formula; space group; functional; Drude plasma frequency [eV]; Fermi velocity vF (rms) [×10⁵ m/s]; electrical resistivity times electron MFP [×10⁻¹⁶ Ω m²]; ωp,min [eV]; ωp,max [eV]; ρ0λ along the best axis [×10⁻¹⁶ Ω m²]
WCoRu2; #123; r²SCAN; 5.04; 4.10; 8.66; 4.80; 5.48; 7.52